Compound, Symmetry, Method, Result
AcLiAsH, P4/nmm, r2SCAN, nearest-neighbour bond length d(Ac–H) 2.58 angstrom; nearest-neighbour bond length d(Li–As) 2.66 angstrom
AgIr2Y3, P4/mmm, r2SCAN, nearest-neighbour bond length d(Y–Ir) 2.93 angstrom; nearest-neighbour bond length d(Y–Ag) 3.16 angstrom
ZnCo2Mo, P4/mmm, r2SCAN, 450 nm reflectance 55 %; 550 nm reflectance 57 %; 633 nm reflectance 58 %; 650 nm reflectance 57 %
Ti5BBi3, P63/mcm, r2SCAN, imaginary part of the dielectric constant due to interband transitions at 3 eV 15; imaginary part of the dielectric constant due to interband transitions at 5 eV 13